Calculations on AlBNP in R3m with r2SCAN meta-GGA yield a computed minimum direct energy gap of 2.062 eV. As measured, SnS (orthorhombic, Pnma) has a smallest direct gap of 1.3 eV (bulk). Calculations on NaCl-type SnS with DFT (PBE) (remark: doubtful: the gap is so narrow that the bands may be crossed or inverted) yield a computed minimum direct energy gap of 0.027 eV. With PBE0@PBE, we obtain for ordered Ba0.5Sr0.5Cd2As2 in P-3m1 (at 0.5 GPa) a computed minimum direct energy gap of 1.436 eV. With GW (G0W0@PBE), we obtain for ordered Hf0.75Zr0.25S2 in P-4m2 a computed minimum direct energy gap of 1.264 eV.